DFT results

Crystal  Symmetry  System  Functional  Remark  Result
ordered Hf₀.₅Zr₀.₅O₂  No. 7  Y–Al defect pair (Y(Hf)–Al(Hf)), polar orthorhombic phase, alternating Hf/Zr (001) layers, charge state -1, S = 1/2, approximately C1 symmetry  r2SCAN on HSE06 geometries  this charge is never the stable one  total spin-up minus spin-down population of the Al atoms -0.01 electrons; total spin-up minus spin-down population of the Hf atoms 0.00 electrons; total spin-up minus spin-down population of the O atoms 1.02 electrons; total spin-up minus spin-down population of the Y atoms 0.00 electrons; total spin-up minus spin-down population of the Zr atoms -0.01 electrons
low quartz (silica)  -  N–Hf defect pair (N(O)–Hf(Si)), charge +1, spin 1, about C1 symmetry, nucleus: O with 1 Si at 1.62 Å and 1 Hf at 1.91 Å, 2.73 Å from the atom with the most spin  PBEsol on HSE06 geometries  -  isotropic hyperfine interaction with the oxygen-17 nucleus -5.57 MHz; A_dip(¹⁷O) (A∥ = A_iso + 2A_dip) -4.65 MHz; oxygen-17 quadrupole coupling constant (QCC) -2.31 MHz; site spin magnetisation (Voronoi-cell integration) 0.058 electrons
SrF₂ surface with (111) orientation  -  reaction SrBr2* → Sr vacancy + SrBr2(g) at a top Sr atom (originally bonded to 7 F), 1.29 nm² surface cell  ωB97M-V//r2SCAN+rVV10  not checked against measurements; a state may be metastable  E_des(etch product) 6.53 eV
4H-SiC  P63mc  vanadium (V, which isn't a vacancy) on Si's site next to a vacancy of C, on the hexagonal site of C and the hexagonal site of Si, net spin 1 μB at charge +2 and 2 μB at charge +1, in a metastable form at charge +2  DFT-r2SCAN  one charge would lose its carrier to a band; such energies were too low in their lab check  vertical emission energy for radiative capture of an electron by the defect in charge state +2 2.44 eV; vertical photoionization energy for hole emission from charge state +2 0.17 eV